First-principles data

Ta in Im-3m, #229, randomly located hydrogen interstitial defects (H_i), N_defects/N_sites = 3.0/100, static ions, directional average by LDA + Kubo-Greenwood on PBEsol geometries (remark: not checked against measurements) => ρ_res 2.2 μΩ cm, ρ_res/c (c = defect concentration) 0.73 μΩ cm per % of sites
Ru in P63/mmc, randomly placed interstitial O atoms, 3.1 per 100 lattice sites, atoms at rest, averaged over directions by LDA + Kubo-Greenwood on PBEsol geometries (remark: not checked against measurements) => ρ_res 18.7 μΩ cm, ρ_res/c (c = defect concentration) 6.0 μΩ cm per % of sites
Ru₂Al₃ in I4/mmm, #139, Ru randomly substituted for Al, Al-site fraction 20%, overall site fraction 12.0/100, no phonons, direction-averaged by LDA + Kubo-Greenwood on PBEsol geometries (remark: not checked against measurements; run without spin, though such a defect may be magnetic; a cell changed shape, which a film might not allow) => ρ_res 230 μΩ cm, ρ_res/c (c = defect concentration) 19 μΩ cm per % of sites
RhAl in Pm-3m, randomly placed Ru atoms on Rh sites, 2.8 per 100 lattice sites, or 6% of the Rh sites, atoms at rest, averaged over directions by r²SCAN + Kubo-Greenwood on PBEsol geometries (remark: not checked against measurements; the extrapolation to zero broadening is over 20% unsure; may be somewhat high, as the method gives the perfect crystal a resistivity too) => ρ_res 3.8 μΩ cm, ρ_res/c (c = defect concentration) 1.3 μΩ cm per % of sites
Mo in Im-3m, randomly placed interstitial C atoms, 3.0 per 100 lattice sites, atoms at rest, averaged over directions by PBEsol + Kubo-Greenwood (remark: not checked against measurements) => ρ_res 17.5 μΩ cm, ρ_res/c (c = defect concentration) 5.8 μΩ cm per % of sites
Ti in P63/mmc, randomly placed interstitial H atoms, 12.0 per 100 lattice sites, atoms at rest, averaged over directions by LDA + Kubo-Greenwood on PBEsol geometries (remark: not checked against measurements; the extrapolation to zero broadening is over 20% unsure) => ρ_res 47.0 μΩ cm, ρ_res/c (c = defect concentration) 3.9 μΩ cm per % of sites
NiSi in Pnma, #62, anti-site disordering, S_LRO = 0.90, versus 1 for the ordered crystal and 0 for random site occupancy, static ions, orientational average by PBEsol + Kubo-Greenwood (remark: not checked against measurements) => ρ_res 59.3 μΩ cm
IrAl in Pm-3m, #221, vacancies created by randomly removing Al atoms, Al-site fraction 6%, overall site fraction 2.8/100, no phonons, direction-averaged by LDA + Kubo-Greenwood on PBEsol geometries (remark: not checked against measurements; over 15% unsure, as the sampled cells differ; the extrapolation to zero broadening is over 20% unsure; the cells have too few levels near the Fermi level for a sure extrapolation; may be somewhat high, as the method gives the perfect crystal a resistivity too; spin-orbit coupling, which is left out, would probably raise it) => ρ_res 10.3 μΩ cm, ρ_res/c (c = defect concentration) 3.6 μΩ cm per % of sites
MoSi₂ in I4/mmm, #139, anti-site disordering, S_LRO = 0.50, versus 1 for the ordered crystal and 0 for random site occupancy, static ions, orientational average by LDA + Kubo-Greenwood on PBEsol geometries (remark: not checked against measurements; the true value may be far higher, owing to localization; the host has few or slow carriers, so it may be off severalfold; run without spin, though such a defect may be magnetic; the lattice partly rebuilt itself on relaxing; a cell changed shape, which a film might not allow) => ρ_res 281 μΩ cm
TaC in Fm-3m, #225, vacancies created by randomly removing C atoms, C-site fraction 6%, overall site fraction 2.9/100, no phonons, direction-averaged by LDA + Kubo-Greenwood on PBEsol geometries (remark: not checked against measurements) => ρ_res 42.7 μΩ cm, ρ_res/c (c = defect concentration) 15 μΩ cm per % of sites
Al₃Hf in I4/mmm, #139, vacancies created by randomly removing Al atoms, DO22 structure, 6.2 defects/100 lattice sites = 8% of Al positions, stationary atoms, avg. over all directions by LDA + Kubo-Greenwood on PBEsol geometries (remark: not checked against measurements) => ρ_res 110 μΩ cm, ρ_res/c (c = defect concentration) 18 μΩ cm per % of sites
Ti₂₀Si₈₀ (amorphous), quenched from the liquid, stationary atoms by PBEsol + Kubo-Greenwood (remark: the same calculation in r2SCAN missed its lab check on glasses; such Si-rich glasses come out far too low; a learned potential made the glass) => residual dc resistivity 137 μΩ cm